Calculated properties

When silver hexafluoroarsenate (Fm-3m, no. 225) is calculated with HSE06, the computed band gap is 4.07 eV. We ran r2SCAN on YZn3Ga (I4mm, no. 107) and found that its plasma frequency is 6.14 eV, its rms Fermi velocity is 8.71 ×10⁵ m/s, its resistivity times mean free path is 12.4 ×10⁻¹⁶ Ω m², its lowest plasma frequency is 5.83 eV, its highest plasma frequency is 6.72 eV and its resistivity times mean free path along best axis is 10.6 ×10⁻¹⁶ Ω m². When Hf2CoB2 (Cmmm, no. 65) is calculated with r2SCAN, the states at Fermi level with spin-orbit coupling is 0.36 per eV per atom and the cohesive energy with spin-orbit coupling is 6.56 eV/atom. We ran r²SCAN+rVV10 on CsHgNbCl6 (P312, no. 149) and found that its mean Bader basin volume (Cs) is 38.9 Å³, its mean Bader basin volume (Hg) is 39.5 Å³, its mean Bader basin volume (Nb) is 11.0 Å³ and its mean Bader basin volume (Cl) is 31.8 Å³. When Ag2HfSn (P4/mmm, no. 123) is calculated with r2SCAN, the electrons per atom (filled shells, Sn 5p) is 3.1 and the band centre from the Fermi level (filled shells, Sn 5p) is -3.12 eV. When LaFeCoGe2 (I-4m2, no. 119) is calculated with r2SCAN, the quadrupole coupling size (Ge) is 48.8 MHz and the highest NQR line (Ge) is 8.07 MHz. When SrCaI4 (P2/m) is calculated with HSE06, the computed least direct gap is 4.55 eV, the computed band gap with spin-orbit coupling is 4.22 eV and the computed least direct gap with spin-orbit coupling is 4.26 eV. We ran r²SCAN+rVV10 on C6H16Cl2N4O10 (P21/c, no. 14) and found that its electron density of states mass is 4.9 m_e, its effective density of conduction states at 300 K is 2.7e+20 per cm³, its distance to the next conduction band is 0.00 eV, its hole density of states mass is 31 m_e, its effective density of valence states at 300 K is 4.3e+21 per cm³ and its distance to the next valence band is 0.00 eV. When Ca2Mg(CO3)3 (P31c, no. 159) is calculated with r2SCAN, the gap slope with pressure is 0.8 meV/GPa, the computed gap slope with log volume is -0.07 eV, the computed least direct gap slope with log volume is -0.23 eV and the hydrostatic bulk modulus is 89.9 GPa. We ran r²SCAN+rVV10 on ZnInCl3 (Cc, no. 9) and found that its formation energy is -1.24 eV per atom. We ran r2SCAN on RbNb3O8 (Pmmn, no. 59) and found that its volume is 16.2 Å³ per atom. When C6H4N4S (Pbcn, no. 60) is calculated with HSE06, the computed band gap is 3.04 eV.